Simulation summary

vdW-DF predicts that a (001) slab of FeCoNi [P2/m, no. 10] (6.1-Å-thick slab) (remark: doubtful: it includes the strain energy of another functional's geometry) has a surface energy of 2.44 J/m².

r2SCAN meta-GGA predicts that Se substituting for P in Ga2Al2PAs3 [P-4m2] (1 in 4) has a lattice constant a of 4.006 Å, a lattice constant c of 11.18 Å, a mean distance from the doped site to its 4 nearest neighbours of 2.549 Å and a change in volume per atom of 0.986 %.

r2SCAN meta-GGA predicts that a two-dimensional structure of ordered W₀.₅Mo₀.₅O₃ [Pm, no. 6] (1L nanosheet) has a mean electron effective mass of 0.53 electron masses.

DFT (PBE) predicts that a (10-10) slab of TaMoN₂ [P-3m1, no. 164] (7.5-Å-thick slab) has a density of states within about 0.2 eV of the Fermi level of 0.455 states/eV per atom.

r2SCAN meta-GGA predicts that a (001) slab of CoFe [Imma, no. 74] (7.9-Å-thick slab) (remark: doubtful: it includes the strain energy of another functional's geometry) has a surface energy of 2.55 J/m².

DFT (PBEsol) gives CsCdBr₃ [P6₃/mmc, no. 194] a lattice constant a of 7.621 Å, a lattice constant c of 6.697 Å, a density of 4.782 g/cm³, a mean distance to the nearest neighbour of 2.973 Å and a mean distance from Cd to its 6 nearest neighbours of 2.764 Å. Measurements on it find a = 7.681, c = 6.726 Å (hexagonal) and a density of 4.77 g/cm³ (hexagonal).

DFT (PBEsol) predicts that a (11-20) slab of WN₂ [P6₃/mmc, no. 194] (5.8-Å-thick slab) has a surface energy of 3.63 J/m².

DFT (PBEsol) predicts that Sc₅In₂N₇ [C2/m, no. 12] has a lattice constant a of 13.97 Å, a lattice constant b of 3.212 Å and a lattice constant c of 7.801 Å.

HSE06@PBE gives a (001) slab of ordered Hf₀.₅Zr₀.₅O₂ [P2₁/c, no. 14] (8.0-Å-thick slab) an ionization potential of 7.53 eV.

MACE-MPA-0 (machine-learned potential) predicts that A-Gd₂O₃ has a formation energy of -3.59 eV per atom. When Gd2O3 (Ia-3) is measured, the formation enthalpy is -1819.6 kJ/mol (298.15 K).

DFT (PBEsol) gives the (100) surface of NaNO2 [Imm2] (5.3 Å film) a surface energy of 0.20 J/m².

DFT (PBEsol) gives neutral N in an interstitial position in W₂B [I4/mcm, no. 140] (24-atom supercell) a density of states within about 0.4 eV of the Fermi level of 0.514 states/eV per atom.